Calculated properties

When Cu9Ga4 (space group P-43m) is calculated with r2SCAN, the volumetric mass density is 8.73 g/cc, the energy relative to competing phases is -7 meV/atom, the E_coh per atom is 3.69 eV atom⁻¹ and the N(EF) is 0.21 per eV per atom.
When Sr4La2Bi2Mg3NiTa4O24 (space group P-1) is calculated with r2SCAN, the net magnetic moment μ is 0.00 μB/atom.
When SrNd₂Os₃Si₉ (space group Cm) is calculated with r2SCAN, the G is 61 GPa and the Young's modulus is 158 GPa.
Experiment gives HfSiO4 (amorphous) a band gap of 6.0 eV. We ran G0W0 with spin-orbit coupling on reidite-type HfSiO₄ and found that its calculated VBM–CBM gap is 7.53 eV.
We ran HSE06 on CsRb3Cd4Cl12 (space group Pm) and found that its calculated VBM–CBM gap is 3.49 eV.
We ran r2SCAN on Ba₇Bi₂V₆O₂₅ (space group P1) and found that its bulk modulus B0 is 67 GPa.
When Al₁₂Mo₁₂O₃₅N (space group Cm) is calculated with r2SCAN+U, the E_form is -2.50 eV atom⁻¹.
When Ba3SnTe5 (space group P63) is calculated with r2SCAN+rVV10 (remark: the magnetic order is undecided), the largest atomic magnetic moment is 0.06 Bohr magnetons, the saturation magnetization is 0.01 T and the absolute DOS spin polarization at EF is 57 %.
We ran r2SCAN on Ba₂₃HgSb₈(BO₃)₈ (space group P3m1) and found that its r2SCAN high-frequency relative permittivity is 5.25.
We ran r2SCAN on NaCu6Rh9O18 (space group P31m) and found that its volumetric mass density is 6.47 g/cc, its energy relative to competing phases is 31 meV/atom, its E_coh per atom is 4.53 eV atom⁻¹ and its N(EF) is 0.31 per eV per atom.
When MgWOsZn (space group F-43m) is calculated with r2SCAN, the bulk modulus B0 is 205 GPa.
We ran G₀W₀@r2SCAN (with r2SCAN's spin-orbit coupling added) on B3 BeTe and found that its calculated direct QP gap (G₀W₀+SOC) is 4.75 eV and its calculated energy difference between the lowest direct and fundamental quasiparticle gaps (G₀W₀ including spin–orbit coupling) is 1.79 eV.
We ran r2SCAN on Y2ReO6 (space group P42/mnm) and found that its largest atomic magnetic moment is 0.43 Bohr magnetons, its saturation magnetization is 0.10 T and its energy by which FM order is favored over the best competing order is 6 meV per magnetic atom.
We ran PBEsol on a (10-11) slab of Sc₂InN (space group P6₃/mmc) and found that its surface energy γ is 1.42 J/m^2.
We ran r2SCAN, against HSE06's band edges on a substitutional Ni impurity at the Cu site in Li₆Cu₄Be₅Sn₄SiS₂₀ (space group I-4) and found that its donor level below the CBM is 1.80 eV, its acceptor transition level relative to the valence band maximum is 2.41 eV, its deepest defect level measured from the nearest band edge is 1.00 eV, its defect-related photoluminescence (PL) peak energy is 1.53 eV and its classical energy barrier to non-radiative capture at the defect is 2.15 eV.
We ran r2SCAN on a neutral O monovacancy in ZnAl₂O₄ spinel (space group Fd-3m) and found that its change in net magnetic moment per vacancy is 0.00 Bohr magnetons.
We ran r2SCAN on a (20-1) slab of ordered PtSn₀.₂₅Si₀.₇₅ (space group P2₁) (remark: perhaps lowered by a distortion) and found that its surface energy γ is 0.90 J/m^2.
We ran r2SCAN on CdAlAsTe (space group Pmn2₁) and found that its calculated VBM–CBM gap is 1.35 eV.
When Ba₂AsCl (space group R-3m) is calculated with HSE06+D3, the calculated VBM–CBM gap is 1.69 eV.
When a (10-10) slab of Re₃Co (space group P6₃/mmc) is calculated with RPBE (remark: on (10−10), nearest to Re, at a higher saddle than the lowest, with the bond at 1.16 Å), the DFT-RPBE transition state energy for dissociative chemisorption of N₂ is 0.51 eV.
When Pd₆Ge₂Bi (space group Pnma) is calculated with r2SCAN+rVV10, the bulk modulus B0 is 144 GPa.
When a (101) slab of Hf₂Ni₂AlSb (space group I-42d) (no spin) is calculated with r2SCAN, the ionisation energy is 4.02 eV.
When Ta2Pt3Se4S4 (space group Pbam) is calculated with r2SCAN+rVV10, the cell volume per atom is 21.4 A^3/atom.
When a (011) slab of AgAsSe (space group Pnma) is calculated with r2SCAN+rVV10, the work function is 5.30 eV.